{"compound": "NaLi2BiI6", "space_group": "R3", "method": "rSCAN", "calculated lowest direct bandgap [eV]": 3.076}
{"compound": "ordered In₀.₅Al₀.₅BP₂", "space_group": "Pmm2", "method": "GW (G₀W₀@r2SCAN)", "calculated lowest direct bandgap [eV]": 1.284}